{"compound": "orthorhombic chromium monoboride", "method": "SCAN+rVV10", "average DOS within approximately ±0.2 eV of the Fermi level [states/eV per atom]": 0.592, "mean Fermi speed [10⁵ m/s]": 3.650}
{"compound": "Hf2N4VZr", "space_group": "P3m1, #156", "method": "r2SCAN", "average DOS within approximately ±0.2 eV of the Fermi level [states/eV per atom]": 0.478}